Crystal, Symmetry, System, Method, Result
Ti6CN5, P-3m1, "B substituting for N (site 3 of 3), 1 in 20", r2SCAN meta-GGA, "lattice constant a 3.011 Å; c lattice constant 14.75 Å; ⟨dNN⟩ (dopant site, 6-fold coordination) 2.134 Å; relative change in volume per atom 0.716 %"
Pd6MoMg, P4/mmm, -, r2SCAN meta-GGA, lattice constant a 3.904 Å; c lattice constant 7.870 Å
LaPt2Ge, Cmcm, -, r2SCAN meta-GGA, lattice constant a 4.173 Å; b 18.79 Å; c lattice constant 4.228 Å; density 12.06 g/cm³; average distance from each atom to its closest neighbor 2.640 Å; shortest interatomic distance 2.464 Å
NiCu2AsS4, I-42m, -, DFT (PBEsol), lattice constant a 5.203 Å; c lattice constant 10.30 Å
orthorhombic AlAgO2, -, "In_Al defect, 1 in every 8 substituted", HSE06 hybrid DFT, "lattice constant a 5.527 Å; b 7.023 Å; c lattice constant 5.463 Å; ⟨dNN⟩ (dopant site, 4-fold coordination) 2.027 Å; relative change in volume per atom 3.160 %"
HfSn2S6, P-3m1, "As substituting for S (site 1 of 3), 1 in 24", r2SCAN+D3(BJ), "lattice constant a 3.645 Å; c lattice constant 17.89 Å; ⟨dNN⟩ (dopant site, 3-fold coordination) 2.719 Å; relative change in volume per atom 0.566 %"
InCr2Se4, I41/amd, -, DFT (PBEsol), lattice constant a 7.638 Å; c lattice constant 10.79 Å
Nb3Sr2KO9, P-3m1, "Ca_Sr defect, 1 in every 4 substituted", r2SCAN meta-GGA, "lattice constant a 5.677 Å; c lattice constant 6.935 Å; ⟨dNN⟩ (dopant site, 12-fold coordination) 2.816 Å; relative change in volume per atom -0.956 %"